1. Ge2Sb2Se5 [P-3m1], P-3m1 order with 43% unlike pairs: revTPSS (remark: doubtful: it includes the strain energy of another functional's geometry) configurational energy relative to the ordered P-3m1 structure containing 29% unlike pairs 17.65 meV/atom
2. Pb2Bi2S5 [P-3m1], P-3m1 order with 0% unlike pairs: HSE (remark: doubtful: it includes the strain energy of another functional's geometry) configurational energy relative to the ordered P-3m1 structure containing 29% unlike pairs 187.1 meV/atom
3. Ge2Bi2S5 [P3m1], P3m1 order with 43% unlike pairs: rev-vdW-DF2 configurational energy relative to the ordered P-3m1 structure containing 29% unlike pairs 18.93 meV/atom
4. Sn2As2Se5 [P3m1]: PET-MAD-S 1.6 (machine-learned potential) (remark: doubtful: it includes the strain energy of another functional's geometry) configurational energy relative to the ordered P-3m1 structure containing 29% unlike pairs -5.370 meV/atom